HSE06 ΔSCF on r2SCAN geometries run on amorphous oxide with a metal composition of In:Ga:Zn = 5:1:6, Ga atom (neighbours O at 1.81, 1.82 and 1.84 Å; H at 1.67 Å; nearest metal In at 3.12 Å; 1.66 Å from the defect) at an O vacancy holding two H (charge +2; as one H on metal and a hydroxyl; the missing O was bonded to 2 In and 1 Ga; nearest metals Ga at 1.7 Å, In at 2.1 Å, Zn at 3.2 Å, In at 3.3 Å and Zn at 3.4 Å) (remark: not checked against measurements; a learned potential made the glass; without the cell's charged background, about 0.2 eV higher per unit of positive charge) finished: E_B(Ga 2p) − ⟨E_B(Ga 2p, defect-free film)⟩ = 0.43 eV
ωB97M-V//r2SCAN+rVV10 run on silanol-terminated SiO2(101) in the α-cristobalite structure, α_OH = 4.9 OH/nm² (single silanols only), reaction O-MoOCl3* + H2O → O-MoCl3(OH)2* (addition across a double bond; following O-H* + MoOCl4 → O-MoOCl3* + HCl; the grafted Mo is bonded to one O of the surface), 1.63 nm² cell (remark: not checked against measurements) finished: precursor-state adsorption energy before reaction (negative = bound) = -0.89 eV, energy change on going from the separated reactants to the product = 0.57 eV, reaction energy at the most stable site found, from separated reactants to product = 0.39 eV
scalar-relativistic r2SCAN run on isolated system of one neutral argon atom and one neutral gold atom, lowest electronic state found, head-on collision, by centre-of-mass energy (remark: not checked against measurements) finished: r_min at 1000 eV = 0.619 Å, r_min at 3000 eV = 0.4353 Å
RPBE//rev-vdW-DF2 run on adsorbed CH2N on Al-terminated θ-CuAl2(001) (remark: the same calculation in rev-vdW-DF2 missed its lab check) finished: formation energy referenced to gas-phase CH4, NH3 and H2 = 1.15 eV